Q: What does PBE+U give for PtCrO$_3$ (R$\bar{3}$, #148)?
A: The maximum local spin moment is 3.100 Bohr magnetons.

Q: What does DFT-r2SCAN give for Li$_4$Ti$_3$Mn$_5$O$_{16}$ (Cm, #8)?
A: The maximum local spin moment is 4.260 Bohr magnetons.

Q: What does DFT-PBE give for MnBi$_2$Se$_2$Te$_2$ (R3m, #160) (+1% biaxial strain in the (0001) plane)?
A: The maximum local spin moment is 4.370 Bohr magnetons.

Task: estimate the DFT-HSE06 result for Al$_2$BiFeO$_6$ (R3, No. 146) (remark: not the ground state).
Answer: maximum local spin moment 4.037 Bohr magnetons

Q: What does DFT-HSE06 give for MnZn$_3$SeTe$_3$ (Amm2, #38)?
A: The maximum local spin moment is 4.472 Bohr magnetons.

Q: What does PBE+U give for Ag$_2$CdVF$_8$ (I$\bar{4}$, #82)?
A: The maximum local spin moment is 1.090 Bohr magnetons.

Task: estimate the DFT (LDA) result for a freestanding sheet of MnBr$_2$ (remark: not the ground state).
Answer: maximum local spin moment 4.436 Bohr magnetons

Q: What does PBE+U give for LiCoTaO4 (P4322)?
A: The maximum local spin moment is 2.700 Bohr magnetons.